Simulation summary

Compound	System	Theory	Remark	Result
clean Cu(111) surface	reaction [C4H10O3Si]H* + Ru(EtCp)2 → [C4H10O3Si]Ru(EtCp)* + EtCpH (Ru(EtCp)2 = bis(ethylcyclopentadienyl)ruthenium) at a full inhibitor layer of butyltrihydroxysilane (bound by Si(nBu)(OH)3 → SiC4H11O3* + ½ H2; 5.4 per nm²), less one molecule per cell,, 1.48 nm² cell, gas at 10 Pa	transition-state theory on optB88-vdW//r2SCAN+rVV10	not checked against measurements; from a constrained structure, not a true saddle; the final products' energy is unknown; the reference layer relaxed to a lower form; with estimated vibrations	log10 of the net rate per site in s⁻¹, ignoring competing reactions (150 °C) -45.5; log10 of the net rate per site in s⁻¹, ignoring competing reactions (250 °C) -36.9; log10 of the net rate per site in s⁻¹, ignoring competing reactions (350 °C) -31.1
clean W(110) surface	reaction C4H9S* → C4H8 + SH* at a full inhibitor layer of butanethiol (bound by BuSH → C4H9S* + ½ H2; 6.1 per nm²), 1.48 nm² cell	transition-state theory on optB88-vdW//r2SCAN+rVV10	r2SCAN+rVV10 missed its lab check on layers' densities and losses; the loss may only thin the layer; with estimated vibrations	log10 of the net rate per site in s⁻¹, ignoring competing reactions (150 °C) -10.1; log10 of the net rate per site in s⁻¹, ignoring competing reactions (250 °C) -5.6; log10 of the net rate per site in s⁻¹, ignoring competing reactions (350 °C) -2.6; log10 of the net rate per site in s⁻¹, ignoring competing reactions (450 °C) -0.4
non-crystalline SiO$_2$ with 4.1 surface OH groups per square nanometer	tris(tert-butoxy)(hydroxy)silane adsorbed on a full inhibitor layer of (dimethylamino)trimethylsilane (bound by SiMe3(NMe2) + H* → SiC3H9* + C2H7N; 2.8 per nm²), 1.45 nm² cell	transition-state theory on HSE06-D3(BJ)//r2SCAN+rVV10	not checked against measurements; one patch of a glass that a learned potential made; the slab has a lower form; with estimated vibrations	log10 of the rate constant of molecular desorption in s⁻¹ (150 °C) 11.4; log10 of the rate constant of molecular desorption in s⁻¹ (250 °C) 13.0
aminated monoclinic HfO$_2$(001) surface with 3.8 NH$_2$ and 3.8 OH groups per nm² (all in bridging sites)	HfCl4 adsorbed, 1.06 nm² cell	transition-state theory on ωB97M-V//r2SCAN+rVV10	not checked against measurements; the slab has a lower form	Arrhenius activation energy of molecular desorption (250 °C) 2.49 eV; log10 of the rate constant of molecular desorption in s⁻¹ (150 °C) -12.3; log10 of the rate constant of molecular desorption in s⁻¹ (250 °C) -6.6; log10 of the rate constant of molecular desorption in s⁻¹ (350 °C) -2.8; log10 of the rate constant of molecular desorption in s⁻¹ (450 °C) 0.0
hydroxylated rutile SnO2(110), with 4.7 terminal OH and 4.7 bridging OH per nm²	reaction O-[C3H9Si]* + Ru(EtCp)2 → O-Ru(EtCp)* + [C3H9Si]EtCp (Ru(EtCp)2 = bis(ethylcyclopentadienyl)ruthenium) at a full inhibitor layer of (dimethylamino)trimethylsilane (bound by SiMe3(NMe2) + H* → SiC3H9* + C2H7N; 2.3 per nm²), less one molecule per cell,, 1.29 nm² cell	optB88-vdW//r2SCAN+rVV10	not checked against measurements; a higher saddle may lie on the way; from a constrained structure, not a true saddle; may be too low, as electrons probably enter the slab's coarsely sampled conduction band; sensitive to the slab's thickness; the true top may be higher	transition-state energy (relative to the separated reactants) 2.45 eV
clean Ru(0001) surface	reaction RuO4 → RuO4* (between the inhibitors) at a full inhibitor layer of butanoic acid (bound by nPrCOOH → C4H7O2* + ½ H2; 6.3 per nm²), less one molecule per cell,, 1.57 nm² cell	rev-vdW-DF2//r2SCAN+rVV10	not checked against measurements; the adsorbed precursor is ionized, so this holds only at about one per cell; the inhibitors move aside, over an unknown barrier; the top may be a constrained point on the way into the layer	activation barrier (from the adsorbed state) 0.82 eV
bare Rh(111)	reaction MoCl5 → MoCl4* + Cl* at a full inhibitor layer of butanethiol (bound by BuSH → C4H9S* + ½ H2; 7.0 per nm²), 0.99 nm² cell	rev-vdW-DF2//r2SCAN+rVV10	not checked against measurements; a structure isn't fully relaxed; a surface atom is drawn up, over an unknown barrier; from a constrained structure, not a true saddle; its electronic state is in doubt; r2SCAN+rVV10's magnetism here may be an artefact	transition-state energy (relative to the separated reactants) 4.01 eV; shift of the transition-state energy by the inhibitor (inhibited less uninhibited surface, each at its best site) 8.18 eV
TiN(100) (clean surface)	reaction MoCl5 → MoCl4* + Cl* at a full inhibitor layer of phenol (bound by phenol → C6H5O* + ½ H2; 5.6 per nm²), 1.78 nm² cell	rev-vdW-DF2//r2SCAN+rVV10	not checked against measurements; the top may be a constrained point on the way into the layer	transition-state energy (relative to the separated reactants) 4.15 eV; shift of the transition-state energy by the inhibitor (inhibited less uninhibited surface, each at its best site) 8.97 eV
disordered RuO$_2$ layer on Ru(0001), with 3.8 OH per nm² (a model of ruthenium's native oxide)	H2O adsorbed on a full inhibitor layer of aniline (bound by aniline + OH* → C6H6N* + H2O; 3.8 per nm²), 1.57 nm² cell, gas at 10 Pa	transition-state theory on r2SCAN+rVV10	this method missed its lab check on layers' densities and losses; its electronic state is in doubt; one patch of a glass that a learned potential made	log10 of the equilibrium fractional coverage by the intact molecule, ignoring reactions (250 °C) -1.0
amorphous Si3N4 with 4.3 NH2 and 4.3 NH per nm², carrying the product of N-H* + CoCp2 → N-Co(C5H5)* + CpH	reaction Co(C5H5)* + H2 → CoH(C5H5)* + H* (with that H on an atom that held the fragment), 1.16 nm² cell, gas at 10 Pa	transition-state theory on r2SCAN+rVV10	not checked against measurements; a bond of the adsorbed molecule is much longer than in the gas; includes a rearrangement of the surface; its edge-sharing tetrahedra may be unusually reactive; one patch of a glass that a learned potential made; the precursor's own reaction is doubtful; the product can fall back, so it assumes a further step that takes 1 s; the reference surface relaxed to a lower form; the slab has a lower form	log10 of the net rate per site in s⁻¹, ignoring competing reactions (150 °C) -5.0; log10 of the net rate per site in s⁻¹, ignoring competing reactions (250 °C) -6.1; log10 of the net rate per site in s⁻¹, ignoring competing reactions (350 °C) -6.8; log10 of the net rate per site in s⁻¹, ignoring competing reactions (450 °C) -7.3
Mo(110), with half a layer of O in threefold hollows (2×1)	tricarbonyl(trimethylenemethane)ruthenium adsorbed on a full inhibitor layer of butanethiol (bound by BuSH → C4H9S* + ½ H2; 5.0 per nm²), 1.82 nm² cell	rev-vdW-DF2//r2SCAN+rVV10	not checked against measurements	molecular adsorption energy (negative if bound) -0.48 eV
bare CoSi2(111), ending in a Si-Co-Si trilayer	reaction MoCl5 → MoCl4* + Cl* at a full inhibitor layer of aniline (bound by aniline → C6H6N* + H*; 3.6 per nm²), 1.10 nm² cell, gas at 10 Pa	transition-state theory on r2SCAN+rVV10	not checked against measurements; an unconfirmed saddle; with estimated vibrations	log10 of the reverse rate constant in s⁻¹ (400 °C) 3.5
Si(100)-(2×1):NH$_2$,H (one pair per dimer, NH$_2$ confined to one side of the dimer row)	reaction Si-H* + MoOCl4 → Si-(MoOCl4·H)*, 1.18 nm² cell	HSE06-D3(BJ)//r2SCAN+rVV10	r2SCAN+rVV10 missed its lab check on barriers; an electron probably moves on adsorption	activation barrier (from the adsorbed state) 1.10 eV
AlN(0001), with NH2 on three in four of the top Al atoms and NH3 on the rest, carrying the product of Ru(PhEt)(Et-chd) → Ru(PhEt)* + Et-chd	reaction Ru(PhEt)* + H2 → Ru(H2)* + PhEt (with the co-reactant's H-H bond parted), 1.00 nm² cell	optB88-vdW//r2SCAN+rVV10	not checked against measurements; a higher saddle may lie on the way; a lower path may exist; includes a rearrangement of the surface; the polar slab has an unscreened field; the precursor's own reaction is doubtful	activation barrier (from the adsorbed state) 0.86 eV
a-Al$_2$O$_3$ (F coverage: 7.2 nm⁻²)	reaction F* + HfCl4 → Cl* + HfFCl3 at a full inhibitor layer of aniline (bound by aniline → aniline*; 0.9 per nm²), 1.11 nm² cell, gas at 10 Pa	transition-state theory on ωB97M-V//r2SCAN+rVV10	not checked against measurements; one patch of a glass that a learned potential made; the slab has a lower form; with estimated vibrations	Arrhenius activation energy of the reaction from the adsorbed state (250 °C) 0.28 eV; log10 of the rate constant of the reaction from the adsorbed state in s⁻¹ (250 °C) 10.4; log10 of the reaction probability per collision (250 °C) -0.1
amorphous WO$_3$ surface bearing 4.1 OH groups per square nanometer, a model of the native oxide on W metal	reaction O-H* + MoO2Cl2 → O-MoO2Cl* + HCl at a full inhibitor layer of trimethoxy(propyl)silane (bound by Si(nPr)(OMe)3 + H* → SiC5H13O2* + CH4O; 2.0 per nm²), less one molecule per cell,, 1.46 nm² cell	ωB97M-V//r2SCAN+rVV10	not checked against measurements; one patch of a glass that a learned potential made	reaction energy (from the separated reactants to the adsorbed products) -0.35 eV